Computed values

With r2SCAN+rVV10, we obtain for 2L-LiClO$_2$ an energy per unit area required to separate the layers of 0.286 J/m^2, a shear stiffness K$_s$ of 31.4 GPa/nm and a van der Waals gap (nucleus to nucleus) of 1.287 Å.

Calculations on an Ag$_3$PS$_4$(100)/Li$_2$CeN$_2$(0001) junction with r2SCAN+rVV10 yield a work per unit area to separate the interface into two free surfaces of 0.76 J/m^2, a minimum interfacial distance of 2.13 Å and a dipole-induced potential shift at the interface of 1.65 eV.